With MACE-MPA-0+D3(BJ) (machine-learned potential), we obtain for AlScO₃ (P3m1) a formation energy of -3.34 eV/atom.
Calculations on ordered Zr₀.₄Ti₀.₆N (R-3m) (pressurized to 6 GPa) with r²SCAN yield an average DOS within approximately ±0.2 eV of the Fermi level of 0.372 states/eV per atom.
With LAK, we obtain for NbSiC2 (R3m) an average DOS within approximately ±0.2 eV of the Fermi level of 0.432 states/eV per atom and a Fermi velocity averaged over the Fermi surface of 3.460 10⁵ m/s.
Calculations on SnMoS₄ (P-6m2) with vdW-DF2 yield a mean atomic volume of 22.6 Å3/atom.
Calculations on aluminum arsenide (AlAs) (under biaxial strain of -0.8% in the (110) plane) with RPBE (remark: doubtful: the result may have an error that comes from the set-up or the analysis) yield an electron effective mass of 0.35 m_e. In experiments on unstrained AlAs (zincblende, F-43m), the electron mass is 0.35 m_e (300 K).
With PET-MAD-S 1.6 (machine-learned potential), we obtain for CsKY₂Cd₂N₄ (I-42m) (+1.6% equibiaxial strain in (001), other strain components zero) an energy difference ΔE with respect to the unstrained lattice of 5.294 meV/atom and an avg. in-plane stress (+ = tension) of 2.154 GPa.
Calculations on MgCuZn (Imma) (+2% uniaxial strain parallel to [100]) with PBEsol yield a calculated band-gap energy of 0.00 eV.
With PET-MAD-S 1.6 (machine-learned potential), we obtain for RuNiSnSi (Pmn21) (+2.4% biaxial strain in the (100) plane, other dimensions held) an energy difference ΔE with respect to the unstrained lattice of 15.87 meV/atom and an avg. in-plane stress (+ = tension) of 6.372 GPa.